Calculated properties

formula, symmetry, system, theory, remark, result, expt.
tetragonal SrCaRu₂O₆ (strontium calcium ruthenium oxide), "I4̄2m, #121", +0.5% biaxial strain parallel to (001), DFT-PBE, -, volume 12.1 A^3/atom, -
orthorhombic NiCoB₂ (nickel cobalt boride), "Pmn2₁, #31", -, MACE-MPA-0 (machine-learned potential), -, K0 264 GPa, -
tetragonal intermetallic MnFePd, "I4mm, #107", -, DFT-PBEsol, -, magnetic moment 0.00 μB per atom, -
Ti2GeO6, C222, -, GW (G₀W₀@PBE), -, computed smallest valence-to-conduction band gap at the same k-point 6.304 eV, -
tetragonal intermetallic YFe₄Al₈, "I4/mmm, #139", -, DFT (LDA), -, magnetic moment 0.34 μB per atom, -
monoclinic Ge4 S1 Se2 Te1, "Pm, #6", +0.75% biaxial strain parallel to (001), rVV10, -, lowest zone-center optical phonon frequency (negative if imaginary) 22.87 cm⁻¹, -
trigonal MgCdZn₂O₄ (magnesium cadmium zinc oxide), "P3m1, #156", uniaxial strain ∥ [112̄0]: +2.25%, DFT-PBEsol, -, unit-cell parameter a 3.311 Å; c-axis length 10.74 Å; crystallographic density Dx 5.314 g/cm³; mean nearest-neighbor separation 1.993 Å; minimum distance from O to its nearest neighbors 1.954 Å; longest O–neighbour distance in the first coordination sphere 2.220 Å, -
rhombohedral C1 Hf2 N1, "R3̄m, #166", -, DFT-PBE, -, ΔEf -1.45 eV per atom, -
trigonal C4 Ge2 Si5 Sn1, "P3m1, #156", -, PET-OMAD-S (machine-learned potential), -, C44 58.53 GPa, -
tetragonal AgTlI₂ (silver thallium iodide), "I4/mcm, #140", -0.5% biaxial strain parallel to (001), DFT-PBEsol, -, strain perpendicular to the (001) plane 0.460 %, -
rhombohedral Ge1 Mg1 N2, "R3m, #160", -, BLYP, -, ΔEf -0.48 eV per atom, -
hexagonal CaLiAs (calcium lithium arsenide), "P6̄2m, #189", -, revPBE, -, electron effective mass 0.30 m_0, -
monoclinic LuV₄Cr₃O₁₂ (lutetium vanadium chromium oxide), "C2/m, #12", -, DFT-r2SCAN, -, magnetic moment 0.15 μB per atom, -
matlockite-type BiOI, -, +1.6% biaxial strain parallel to (001), WC, -, computed smallest valence-to-conduction band gap at the same k-point 1.572 eV, "unstrained BiOI (P4/nmm): smallest direct gap 1.94 eV (298 K, optical absorption)"
orthorhombic Br2 Cr2 O1 Te1, "Pmm2, #25", -, DFT-PBE, -, N(E) within ~0.2 eV of EF 0.545 states/eV per atom; spin polarization near the Fermi level 90.17 %; maximum spin magnetic moment on a single atom 4.064 μ_B, -
Ga4 S3 Se1, -, "two-dimensional structure, uniaxially strained in-plane by -1.6%, normal to a shortest lattice vector", HSE06@PBE, doubtful, valence band maximum below the vacuum level 6.65 eV, -